With r2SCAN+rVV10, we obtain for an isolated Sn adatom at the A step of stepped Re(0001) (square microfacet) (remark: this method missed its lab check on metal adatoms) an adsorption energy at the step foot, relative to the free atom (negative = bound) of -5.471 eV. With r2SCAN+rVV10, we obtain for a single Mo atom adsorbed at a close-packed step of Pt(100) (remark: this method missed its lab check on metal adatoms; the adatom is metastable, as it's lower once it enters or rearranges the surface; the program warned about an electronic state; functionals disagree on its spin) an adsorption energy at the step foot, relative to the free atom (negative = bound) of -6.024 eV. With PBEsol, we obtain for an isolated Fe adatom at the A step of stepped Rh(111) (square microfacet) (remark: the same calculation in r2SCAN+rVV10 missed its lab check on metal adatoms) an adsorption energy at the step foot, relative to the free atom (negative = bound) of -5.730 eV.